- bare Mo(110) surface, C atom (in C5H15N2Si; bonded to 3 H and Si) of reacted SiMe2(NMe2)2 (split into C5H15N2Si (on Mo) and CH3 (on Mo)), adsorbate coverage of 0.89 per nm²: PBEsol ΔSCF on r²SCAN+rVV10 geometries (remark: not checked against measurements; other products may be lower) core-level C 1s binding-energy shift (relative to C bonded to 3 H and Si in gaseous SiMe2(NMe2)2, after adding the adsorbate-free surface's work function) -0.89 eV
- hydroxylated α-Al2O3(0001), with 15.3 bridging OH per nm², C atom (in a molecule with no bond to the surface; bonded to H and 2 O) of intact adsorbed HCOOH, coverage 0.73 per nm²: PBEsol ΔSCF on r²SCAN+rVV10 geometries (remark: not checked against measurements; less sure, as electrons probably drifted into a level that the hole pulls down) core-level C 1s binding-energy shift (relative to C bonded to H and 2 O in gaseous HCOOH) -2.15 eV
- surface of dried amorphous SiO2, with exposed Si atoms under strain and 1.4 free OH per square nanometre, C atom (in C5H9O2; bonded to 4 C) of reacted tBuCOOH (split into C5H9O2 (on Si) and H (on O)), adsorbate coverage of 0.69 per nm²: r²SCAN ΔSCF on r²SCAN+rVV10 geometries (remark: not checked against measurements; one small patch, and a learned potential made the glass; the surface is metastable, as it has a lower form; other products may be lower) core-level C 1s binding-energy shift (relative to C bonded to 4 C in gaseous tBuCOOH) 0.06 eV, initial-state part of the C 1s shift (relative to C bonded to 4 C in gaseous tBuCOOH) 0.69 eV, final-state (screening) part of the C 1s shift (relative to C bonded to 4 C in gaseous tBuCOOH) -0.63 eV
- hydroxylated monoclinic HfO2(-111), with 2.3 terminal OH and 2.3 bridging OH per nm², C atom (bonded to 2 H, C and Al; C-C 1.54 Å, C-Al 1.98 Å) of intact adsorbed AlEt3, coverage 0.76 per nm²: r²SCAN ΔSCF on r²SCAN+rVV10 geometries (remark: not checked against measurements; a bond of the surface opens) core-level C 1s binding-energy shift (relative to C bonded to 2 H, C and Al in gaseous AlEt3) -1.36 eV, initial-state part of the C 1s shift (relative to C bonded to 2 H, C and Al in gaseous AlEt3) -0.41 eV, final-state (screening) part of the C 1s shift (relative to C bonded to 2 H, C and Al in gaseous AlEt3) -0.95 eV
- bare, unpassivated (100) MgO, C atom (bonded to 3 H and N; one of 2 alike) of intact adsorbed HNMe2, adsorbate coverage of 0.71 per nm²: HSE06 ΔSCF on r²SCAN+rVV10 geometries (remark: not checked against measurements) core-level C 1s binding-energy shift (relative to C bonded to 3 H and N in gaseous HNMe2) -0.49 eV
- bare W(110) surface, C atom (in C2H5; bonded to 3 H and C, and to W of the surface) of reacted EtI (split into C2H5 (on W) and I (on W)), adsorbate coverage of 0.88 per nm²: PBEsol ΔSCF on r²SCAN+rVV10 geometries (remark: not checked against measurements; other products may be lower) core-level C 1s binding-energy shift (relative to C bonded to 3 H and C in gaseous EtI, after adding the adsorbate-free surface's work function) -0.99 eV
- 4H-SiC (P63mc), C on Si's site next to interstitial H, 4H polytype, charge -1, on the Si site with 4 C at 1.88 to 1.89 Å, atom: C with 3 Si at 1.78 Å, 1.6 Å from the defect: HSE06 ΔSCF on r²SCAN geometries (remark: such values missed their lab check) core-level C 1s binding-energy shift (relative to the same site in the perfect crystal) -2.28 eV, core-level C 1s binding-energy shift (relative to the mean over C's sites in the perfect crystal) -2.30 eV
- bare Al(111) surface, C atom (bonded to 2 C and O, and to Al of the surface) of intact adsorbed acetylacetone (enol), adsorbate coverage of 0.91 per nm²: r²SCAN ΔSCF on r²SCAN+rVV10 geometries (remark: not checked against measurements) core-level C 1s binding-energy shift (relative to C bonded to O and 2 C in gaseous Hacac, 1.31, 1.38 and 1.49 Å from its heavy neighbours, after adding the adsorbate-free surface's work function) -3.32 eV, initial-state part of the C 1s shift (relative to C bonded to O and 2 C in gaseous Hacac, 1.31, 1.38 and 1.49 Å from its heavy neighbours, after adding the adsorbate-free surface's work function) -0.58 eV, final-state (screening) part of the C 1s shift (relative to C bonded to O and 2 C in gaseous Hacac, 1.31, 1.38 and 1.49 Å from its heavy neighbours, after adding the adsorbate-free surface's work function) -2.74 eV
- bare, unpassivated (110) RuAl, C atom (in C6H15O3Si; bonded to 3 H and C; one of 3 alike) of reacted Si(OEt)4 (split into C6H15O3Si (on Al and Ru) and C2H5O (on Al and Ru)), adsorbate coverage of 1.00 per nm²: r²SCAN ΔSCF on r²SCAN+rVV10 geometries (remark: not checked against measurements; other products may be lower) core-level C 1s binding-energy shift (relative to C bonded to 3 H and C in gaseous Si(OEt)4, after adding the adsorbate-free surface's work function) -0.72 eV, initial-state part of the C 1s shift (relative to C bonded to 3 H and C in gaseous Si(OEt)4, after adding the adsorbate-free surface's work function) 1.53 eV, final-state (screening) part of the C 1s shift (relative to C bonded to 3 H and C in gaseous Si(OEt)4, after adding the adsorbate-free surface's work function) -2.25 eV
- bare Pnma-NiSi(010) (shortest cell edge along b), C atom (in C5H5; bonded to H and 2 C, and to Ni of the surface; one of 4 alike) of reacted MgCp2 (split into C5H5Mg (on Ni) and C5H5 (on Ni and Si)), adsorbate coverage of 0.89 per nm²: RPBE ΔSCF on r²SCAN+rVV10 geometries (remark: not checked against measurements; the thin slab distorts; the surface is metastable, as it has a lower form; other products may be lower) core-level C 1s binding-energy shift (relative to C bonded to H, 2 C and Mg in gaseous MgCp2, after adding the adsorbate-free surface's work function) -0.96 eV
- amorphous Si2N2O with 1.7 NH2, 3.4 OH and 3.4 NH per nm², C atom (in C2H4O; bonded to 3 H and C) of reacted MeCHO (turned into C2H6NO (with NH2 from the slab, on Si)), adsorbate coverage of 0.85 per nm²: HSE06 ΔSCF on r²SCAN+rVV10 geometries (remark: not checked against measurements; one small patch, and a learned potential made the glass; the surface is metastable, as it has a lower form; other products may be lower) core-level C 1s binding-energy shift (relative to C bonded to 3 H and C in gaseous MeCHO) -1.34 eV
- bare CoSi2(111), ending in a Si-Co-Si trilayer, C atom (bonded to 3 H and Si; one of 3 alike) of intact adsorbed SiMe3(OH), coverage 0.91 per nm²: r²SCAN ΔSCF on r²SCAN+rVV10 geometries (remark: not checked against measurements; the hole is probably overscreened in this small cell) core-level C 1s binding-energy shift (relative to C bonded to 3 H and Si in gaseous SiMe3(OH), after adding the adsorbate-free surface's work function) -0.03 eV, final-state (screening) part of the C 1s shift (relative to C bonded to 3 H and Si in gaseous SiMe3(OH), after adding the adsorbate-free surface's work function) -1.57 eV
- (0001) face of beta-Si3N4 bearing 6.0 NH2 and 6.0 NH species per square nanometre, C atom (in C6H18N3Sn; bonded to 3 H and N; one of 6 alike) of the adsorbed product of the step N-H* + Sn(NMe2)4 → N-Sn(NMe2)3* + HNMe2, adsorbate coverage of 0.67 per nm²: r²SCAN ΔSCF on r²SCAN+rVV10 geometries (remark: not checked against measurements; the product may have lower forms) core-level C 1s binding-energy shift (relative to C bonded to 3 H and N in gaseous Sn(NMe2)4) -0.96 eV, initial-state part of the C 1s shift (relative to C bonded to 3 H and N in gaseous Sn(NMe2)4) -0.14 eV, final-state (screening) part of the C 1s shift (relative to C bonded to 3 H and N in gaseous Sn(NMe2)4) -0.82 eV
- bare Ru(0001), C atom (in CH3; bonded to 3 H, and to 3 Ru of the surface) of reacted AlHMe2 (split into CH4Al (on Ru) and CH3 (on Ru)), coverage 0.99 per nm²: RPBE ΔSCF on r²SCAN+rVV10 geometries (remark: not checked against measurements; other products may be lower) core-level C 1s binding-energy shift (relative to C bonded to 3 H and Al in gaseous AlHMe2, after adding the adsorbate-free surface's work function) -0.62 eV
- bare, unpassivated (100) TiN, C atom (bonded to 2 C and O, and to Ti of the surface) of intact adsorbed acetylacetone (enol), adsorbate coverage of 0.86 per nm²: RPBE ΔSCF on r²SCAN+rVV10 geometries (remark: not checked against measurements) core-level C 1s binding-energy shift (relative to C bonded to O and 2 C in gaseous Hacac, 1.31, 1.38 and 1.49 Å from its heavy neighbours, after adding the adsorbate-free surface's work function) -4.76 eV
- silicon (100) surface in the 2×1 reconstruction with one hydrogen atom bonded to each dimer atom, C atom (in CH3; bonded to 3 H, and to Si of the surface) of reacted ZnMe2 (split into CH3Zn (on Si) and CH3 (on Si)), adsorbate coverage of 0.85 per nm²: r²SCAN ΔSCF on r²SCAN+rVV10 geometries (remark: not checked against measurements; other products may be lower) core-level C 1s binding-energy shift (relative to C bonded to 3 H and Zn in gaseous ZnMe2) -0.55 eV, initial-state part of the C 1s shift (relative to C bonded to 3 H and Zn in gaseous ZnMe2) 1.29 eV, final-state (screening) part of the C 1s shift (relative to C bonded to 3 H and Zn in gaseous ZnMe2) -1.84 eV
- bare C54-TiSi2(001), C atom (bonded to 3 H and Al, and to Ti of the surface) of intact adsorbed AlMe2Cl, coverage 0.64 per nm²: PBEsol ΔSCF on r²SCAN+rVV10 geometries (remark: not checked against measurements; the thin slab distorts; the surface is metastable, as it has a lower form; at best metastable, as a reacted form is lower) core-level C 1s binding-energy shift (relative to C bonded to 3 H and Al in gaseous AlMe2Cl, after adding the adsorbate-free surface's work function) -1.97 eV
- bare Ir(111), C atom (bonded to H and 2 C, and to Ir of the surface) of intact adsorbed (1,3-cyclohexadiene)(methylcyclopentadienyl)iridium, coverage 0.98 per nm²: r²SCAN ΔSCF on r²SCAN+rVV10 geometries (remark: not checked against measurements; partly dissociated, with a bond stretched by over 18%) core-level C 1s binding-energy shift (relative to C bonded to H, 2 C and Ir in gaseous Ir(MeCp)(chd), 1.42, 1.43 and 2.27 Å from its heavy neighbours, after adding the adsorbate-free surface's work function) -0.67 eV, initial-state part of the C 1s shift (relative to C bonded to H, 2 C and Ir in gaseous Ir(MeCp)(chd), 1.42, 1.43 and 2.27 Å from its heavy neighbours, after adding the adsorbate-free surface's work function) 1.62 eV, final-state (screening) part of the C 1s shift (relative to C bonded to H, 2 C and Ir in gaseous Ir(MeCp)(chd), 1.42, 1.43 and 2.27 Å from its heavy neighbours, after adding the adsorbate-free surface's work function) -2.29 eV
- bare, unpassivated (110) NiAl, C atom (bonded to 3 H and N; one of 4 alike) of intact adsorbed SiMe2(NMe2)2, adsorbate coverage of 1.08 per nm²: PBEsol ΔSCF on r²SCAN+rVV10 geometries (remark: not checked against measurements; the hole is probably overscreened in this small cell) core-level C 1s binding-energy shift (relative to C bonded to 3 H and N in gaseous SiMe2(NMe2)2, after adding the adsorbate-free surface's work function) -0.13 eV
- bare Ta(110) surface, C atom (in C8H10O2Ru; bonded to 3 H and C; one of 2 alike) of the adsorbed product of the step Ru(dmbd)(CO)3 → Ru(dmbd)(CO)2* + CO* (dmbd = 2,3-dimethylbutadiene), adsorbate coverage of 0.81 per nm²: r²SCAN ΔSCF on r²SCAN+rVV10 geometries (remark: not checked against measurements; the product may have lower forms; a charge-transfer final state, so the main line may lie higher) core-level C 1s binding-energy shift (relative to C bonded to 3 H and C in gaseous Ru(dmbd)(CO)3, after adding the adsorbate-free surface's work function) -0.97 eV, final-state (screening) part of the C 1s shift (relative to C bonded to 3 H and C in gaseous Ru(dmbd)(CO)3, after adding the adsorbate-free surface's work function) -1.62 eV
- diamond-cubic Ge (Fd-3m), interstitial C, at the measured lattice, charge 0, atom: C with 3 Ge at 1.85 to 1.92 Å, part of the defect: HSE06 ΔSCF on r²SCAN geometries (remark: such values missed their lab check; the ground state's spin is unsure; one k-point can split like atoms by about 0.3 eV) core-level C 1s binding-energy shift (relative to C on Ge's site at charge 0) -2.21 eV
- Si0.5Ge0.5(100)-(2×1), with one H on each dimer atom, C atom (in C3H9Si; bonded to 3 H and Si; one of 3 alike) of the adsorbed product of the step Si-H* + SiMe3(NMe2) → Si-SiMe3* + HNMe2, coverage 0.82 per nm²: HSE06 ΔSCF on r²SCAN+rVV10 geometries (remark: not checked against measurements; one random arrangement of the alloy; the product may have lower forms) core-level C 1s binding-energy shift (relative to C bonded to 3 H and Si in gaseous SiMe3(NMe2)) -0.97 eV
- SiO2 on the polar faces of 4H-SiC, C atom (bonded to 4 Si at 1.85 to 1.88 Å; 4.0 Å into the 4H-SiC from the interface at the Si face (0001) of 4H-SiC) in a stack: PBEsol ΔSCF on HSE06 geometries (remark: atoms' shifts narrowly missed their lab check; one small model of the interface) core-level C 1s binding-energy shift (relative to the mean line inside the 4H-SiC) -0.28 eV, initial-state part of the C 1s shift (relative to the mean line inside the 4H-SiC) -0.35 eV, final-state (screening) part of the C 1s shift (relative to the mean line inside the 4H-SiC) 0.07 eV
- ZrO2(-111) (monoclinic, clean surface), C atom (in C6H18N3Zr; bonded to 3 H and N; C-N 1.47 Å; one of 5 alike) of reacted Zr(NMe2)4 (split into C6H18N3Zr (on O and Zr) and C2H6N (on Zr)), adsorbate coverage of 0.75 per nm²: PBEsol ΔSCF on r²SCAN+rVV10 geometries (remark: not checked against measurements; other products may be lower) core-level C 1s binding-energy shift (relative to C bonded to 3 H and N in gaseous Zr(NMe2)4) -0.26 eV